Calculated properties

amorphous InGaZnO4 (cooled at 270 K/ps), O atom (neighbours Ga at 1.84 Å (which has 4 O), Ga at 1.92 Å (4 O), In at 2.24 Å (5 O), In at 2.46 Å (6 O); 3.13 Å from the defect) at an O vacancy (charge +2; the missing O was bonded to 1 In, 1 Ga and 1 Zn; nearest metals Zn at 1.7 Å, In at 2.1 Å, Ga at 2.9 Å, Zn at 3.2 Å and Zn at 3.5 Å) by r2SCAN with a full core hole (remark: such values missed their lab check; a learned potential made the glass; includes a lasting rearrangement of the glass) -> shift in the O K-edge absorption threshold with respect to the same atom without the defect -0.13 eV, shift in the center of gravity of the O K-edge absorption relative to the same atom without the defect 0.14 eV